Calculated properties

Formula  Symmetry  Theory  Remark  Heat of formation [eV/atom]
Cr3Au  Pm-3n  HSE06 hybrid DFT  -  1.3
Al2B2P3As  P3m1  RPA@r2SCAN  -  -0.3
MgCdPbSnTe4  P2/m  r2SCAN meta-GGA  -  -0.5
ordered Sn0.125Ge0.5625Si0.3125  R3m  r2SCAN meta-GGA  -  0.1
CoAu2Ni3Si6  P4mm  DFT (PBEsol)  -  -0.3
PbCd4SSe4  R3m  DFT (PBEsol)  -  -0.5
ordered In0.125Al0.875As  Pmm2  DFT (PBEsol)  -  -0.4
Hg3Cu7  C2/m  vdW-DF  doubtful: it includes the strain energy of another functional's geometry  0.0
Fe5Ge  P-3m1  DFT-LDA  -  -0.1
La2Mn3ZnSn4  P-4m2  SevenNet-l3i5 (machine-learned potential)  not the ground state  -0.3
NbOF2  P4/mmm  LAK  doubtful: it includes the strain energy of another functional's geometry  -3.0
CrAu5  Pm  BEEF-vdW  doubtful: it includes the strain energy of another functional's geometry  0.1